thulium manganite (TmMnO3) [#62], (0 0 1) facet, 5.2 Å film by PBEsol (remark: doubtful: the result may have an error that comes from the set-up or the analysis) -> maximum site-projected spin moment 2.735 Bohr magnetons
BaMgPdAl [#160], germanium substituting for aluminum, 1 in 8 by r2SCAN+SOC (remark: doubtful: it includes the strain energy of another functional's geometry) -> substitution energy -0.50 eV
copper metasilicate (CuSiO3) [#51] by vdW-DF-cx+U (remark: not the ground state) -> maximum site-projected spin moment 0.723 Bohr magnetons
Nb5VW4(1 1 0) surface [#123], 9.0 Å film by r2SCAN -> E_vac − E_F 4.65 eV